1. an isolated pair of neutral Si and Zr atoms, lowest electronic state found: scalar-relativistic r²SCAN energy of the next electron configuration found above the lowest (1.4 Å apart) 0.13 eV, energy of the next electron configuration found above the lowest (1.5 Å apart) 0.05 eV, energy of the next electron configuration found above the lowest (1.6 Å apart) 0.17 eV, energy of the next electron configuration found above the lowest (1.8 Å apart) 0.58 eV, energy of the next electron configuration found above the lowest (2 Å apart) 0.55 eV, energy of the next electron configuration found above the lowest (2.2 Å apart) 0.02 eV
2. reaction WO₂(OH)₂(g) + e⁻ → WO₂(OH)(g) + OH⁻(g): ωB97M-V//ωB97X-D3(BJ) (remark: not checked against measurements) thermochemical threshold energy at 0 K 3.37 eV
3. a-Si₃N₄ with an areal density of 4.3 per nm² for NH₂ and 4.3 per nm² for NH, reaction RuO4 → RuO4* (in which the surface's Si-N bond parts) at a full inhibitor layer of HCOOH (bound by HCOOH + NH2* → CHO2* + NH3; 4.3 per nm²), 1.16 nm² supercell, gas pressure 10 Pa: transition-state theory on rev-vdW-DF2//r²SCAN+rVV10 (remark: not checked against measurements; from a constrained structure, not a true saddle; its edge-sharing tetrahedra may be unusually reactive; one patch of a glass that a learned potential made; other bonds change too; the final products' energy is unknown; the slab has a lower form; with estimated vibrations) log10 of the net rate per site in s⁻¹, ignoring competing reactions (150 °C) -39.7, log10 of the net rate per site in s⁻¹, ignoring competing reactions (250 °C) -31.9, log10 of the net rate per site in s⁻¹, ignoring competing reactions (350 °C) -26.6
4. gas-phase dissociation GaMe(OMe) → GaMe + OCH3: CCSD(T)//ωB97X-D3(BJ) (remark: not checked against measurements) bond dissociation energy at 0 K 2.34 eV
5. an α-In2Se3-type monolayer of In2Se3, uniform polarization reversal at fixed lattice: r²SCAN+rVV10 (remark: not checked against measurements) switching barrier 36.13 meV per 5-atom cell
6. CrB-type tantalum monoboride: DFT-HSE06 (remark: not checked against measurements) ballistic conductance per area (across the (111) plane) 0.491 ×10¹⁵ S/m², ballistic conductance per area (mean over all planes) 0.510 ×10¹⁵ S/m²
7. gas-phase electron-impact dissociative ionization e + MoHCl₃ → MoCl₃⁺ + H + 2e: B2GP-PLYP-D3(BJ)//ωB97X-D3(BJ) (remark: not checked against measurements) thermochemical threshold energy at 0 K 11.24 eV
8. AlIr (No. 221), F at a vacancy trap on the Ir sublattice, fluorine absorbed from gaseous F₂ at a site bordered by 6 Al, counting the cost of creating the vacancy by moving one Ir to its elemental phase: RPBE on rescaled r²SCAN geometries (remark: not checked against measurements; the real crystal is probably full of vacancies, unlike this ideal one) solution energy (without zero-point energy) -0.67 eV, solution energy (with zero-point energy from r2SCAN) -0.66 eV